DFT results

Cu3Au-type TiPt$_3$ | the RPA on formation and cohesion (on PBE's orbitals) | formation energy by the RPA -0.89 eV per atom
Ca2Hf5O12 (P1) | DFT (PBE) | volume 13 Å³/atom
Ba$_3$Ho$_4$O$_9$ (R3, #146) | DFT (PBEsol) | density 7.66 g/cm³
yttrium orthoaluminate (Pnma, #62) | HSE06 hybrid DFT | formation energy -3.5 eV/atom; vs expt.: formation enthalpy = -1813.4 kJ/mol (perovskite, 298 K)
Mo$_4$NiH$_5$ (I4/m, #87) | r2SCAN meta-GGA | formation energy 0.1 eV/atom
metaarsenic acid (Cm, #8) | r2SCAN+rVV10 | net magnetic moment 0.0 μB/atom
YPtSn (P-62m) | r2SCAN meta-GGA | theoretical band gap 0.0 eV
Cr$_2$SbO$_6$ (P4$_2$/mnm, #136) | DFT (PBE) | net magnetic moment 0.6 μB/atom
CoPd$_3$Cl$_8$ (R-3m, #166) | r2SCAN+U | formation energy -0.7 eV/atom
IrTcF$_8$ (C2/c, #15) | a study of an altermagnet's splitting in HSE06 (with r2SCAN's k-mesh correction) | mean altermagnetic splitting in HSE06 0.021 eV
hafnium carbodiimide (C2/c, #15) | DFT (PBE) | volume 17 Å³/atom
AgPaS3 (Cmcm) | r2SCAN meta-GGA | bulk modulus 76 GPa
arsenic pentafluoride (I4, #79) | r2SCAN+rVV10 | net magnetic moment 0.0 μB/atom
V4C3 (Pm-3m) | r2SCAN meta-GGA | net magnetic moment 0.1 μB/atom
Ni$_3$Ga$_2$Se$_2$ (R-3m, #166) | r2SCAN meta-GGA | volume 15 Å³/atom
Co$_2$F$_7$ (Cmcm, #63) | r2SCAN+U | volume 13 Å³/atom